Compound & Symmetry & Method & Volume [Å³ per atom] \\
\hline
ordered Hf$_{0.8}$Zr$_{0.2}$Te$_{0.4}$S$_{1.6}$ & P3m1, no. 156 & DFT (r2SCAN) & 25 \\
Fe$_{2}$ZrSb & Fm$\bar{3}$m, no. 225 & DFT (r2SCAN) & 16 \\